Simulation summary

crystal  space group  system  functional  volume per atom [A^3/atom]
RuMnCsO<sub>6</sub>  P-31m, trigonal  -  r²SCAN  16.4
Zr3In2S6  C2/m  -1.5% biaxial strain in the (010) plane  r²SCAN  23.3